Simulation summary

At the LDA level, BiLaO₂S (P2₁/m, No. 11) shows a heat of formation of -2.1 eV atom⁻¹. According to PBEsol, RbCsAsBr₅ (Imm2, No. 44) has a heat of formation of -1.3 eV atom⁻¹. At the MACE-MPA-0+D3(BJ) (machine-learned potential) level, ordered LuTa₀.₅Nb₀.₅O₄ (P2, No. 3) shows a heat of formation of -3.4 eV atom⁻¹. According to PET-OMat-S (machine-learned potential), NbTa₂Si₆ (C222, No. 21) has a heat of formation of -0.5 eV atom⁻¹. At the mBEEF level, Sn₂NbBa₃O₉ (P3̄m1, No. 164) (remark: doubtful: it includes the strain energy of another functional's geometry) shows a heat of formation of -2.6 eV atom⁻¹. At the r2SCAN+rVV10 level, Fe6AlGe (P4/mmm) shows a heat of formation of -0.1 eV atom⁻¹. At the r2SCAN level, Bi₄S₃O₄ (Amm2, No. 38) shows a heat of formation of -0.9 eV atom⁻¹. At the PBEsol level, LiK₃Cs₂F₆ (C2, No. 5) shows a heat of formation of -2.7 eV atom⁻¹. At the PBEsol level, ordered Sr₀.₈Ca₀.₂Te (I4/mmm, No. 139) shows a heat of formation of -1.7 eV atom⁻¹. According to PET-MAD-S 1.6 (machine-learned potential), Pb2Si (P3m1) has a heat of formation of 0.4 eV atom⁻¹. According to revTPSS, ordered HgSe₀.₅Te₀.₅ (I4̄2d, No. 122) (remark: doubtful: it includes the strain energy of another functional's geometry) has a heat of formation of -0.1 eV atom⁻¹. At the rev-vdW-DF2 level, AuCu₂AsSe₄ (I4̄2m, No. 121) (remark: doubtful: it includes the strain energy of another functional's geometry) shows a heat of formation of 0.0 eV atom⁻¹. According to TPSS, Hg₅SnSe₅Te (P3m1, No. 156) (remark: doubtful: it includes the strain energy of another functional's geometry) has a heat of formation of -0.1 eV atom⁻¹. According to r2SCAN, Cd₃Be₃Se₂Te₄ (P3m1, No. 156) has a heat of formation of -0.5 eV atom⁻¹. According to r2SCAN, Cs2RbBr3 (P-3m1) has a heat of formation of -2.1 eV atom⁻¹. At the PET-OMAD-S (machine-learned potential) level, Al₂Nb₃ZrC₂ (P3m1, No. 156) shows a heat of formation of -0.6 eV atom⁻¹. At the HSE06 level, Ga₂InBSb₄ (Pm, No. 6) shows a heat of formation of 0.1 eV atom⁻¹. At the r2SCAN+D3(BJ) level, ordered Mg₀.₅Hg₀.₅S₀.₂₅Se₀.₇₅ (P3m1, No. 156) shows a heat of formation of -0.9 eV atom⁻¹. According to LDA, Cu2ZnSnS2Se2 (C2) has a heat of formation of -0.5 eV atom⁻¹. At the PBEsol level, HgAg₂GeSe₄ (I4̄, No. 82) shows a heat of formation of -0.2 eV atom⁻¹. Experimentally, NaCl (halite, Fm-3m) has a formation enthalpy of -411.26 kJ/mol (298.15 K). According to PET-OMat-S (machine-learned potential), sodium chloride (Cmcm, No. 63) (remark: doubtful: it includes the strain energy of another functional's geometry) has a heat of formation of -1.9 eV atom⁻¹. At the mBEEF level, Be₂BaAs₂ (I4/mmm, No. 139) shows a heat of formation of -0.7 eV atom⁻¹. According to optPBE-vdW, CuLa₂Ba (P4mm, No. 99) has a heat of formation of 0.0 eV atom⁻¹. According to WC, ScSbS2 (C2/c) (remark: doubtful: it includes the strain energy of another functional's geometry) has a heat of formation of -1.2 eV atom⁻¹. At the PET-OMAD-S (machine-learned potential) level, MoNb₂TaP₄ (P3m1, No. 156) shows a heat of formation of -1.0 eV atom⁻¹. At the PET-OMAD-S (machine-learned potential) level, Zn₃Mg₃Se₅Te (P3m1, No. 156) shows a heat of formation of -0.9 eV atom⁻¹. At the PET-OMat-S (machine-learned potential) level, AgPt (Pmmn, No. 59) shows a heat of formation of 0.0 eV atom⁻¹. According to r2SCAN, Ni₂Au (I4/mmm, No. 139) has a heat of formation of 0.1 eV atom⁻¹. According to PBEsol, Cs2CaMg2S4 (C2/m) has a heat of formation of -1.6 eV atom⁻¹. At the r2SCAN level, Al₂B₃P₅ (Imm2, No. 44) shows a heat of formation of -0.4 eV atom⁻¹. At the BLYP level, Ti₂HfN (Cmmm, No. 65) shows a heat of formation of -1.0 eV atom⁻¹. At the r2SCAN+rVV10 level, W2NbVTe8 (Imm2) shows a heat of formation of -0.3 eV atom⁻¹.